When BiSi$_{31}$ [P1] is calculated with SCAN, the calculated widest gap near the Fermi level is 0.303 eV and the calculated gap between filled and empty levels is 0.000 eV.

When the (10$\bar{1}$0) face of α-quartz SiO$_2$ (film thickness 15.9 Å) is calculated with HSE06@PBE, the ionization energy is 8.79 eV. In experiments on SiO2 (amorphous), the ionisation energy is 9.4 eV.

We ran RPBE+D3 on BiSbSe$_3$ [R3m] (remark: doubtful: so small a gap may close between the k-points) and found that its calculated band gap is 0.02 eV.

We ran DFT (PBE) on Pd2PtNi12 [C2/m] and found that its volume is 12.0 Å³ per atom.

When a neutral As vacancy in B1 YAs (32-atom supercell) is calculated with DFT (PBEsol), the density of states within about 0.4 eV of the Fermi level is 0.233 states/eV per atom.

We ran DFT (PBE) on CuCr2S4 [I41/amd] and found that its density of states within about 0.4 eV of the Fermi level is 0.405 states/eV per atom, its spin polarisation near the Fermi level is 81.94 % and its largest spin moment on one atom is 2.531 μB.

We ran DFT (PBEsol) on Mn at the Zn position (site 1 of 2) in ZnCdS$_2$ [P3m1] (1 out of 8) and found that its substitution energy is 0.64 eV.

When the (100) face of GaInS$_2$ [Pmn2$_1$] (film thickness 9.4 Å) is calculated with DFT (PBE), the ionization energy is 5.72 eV.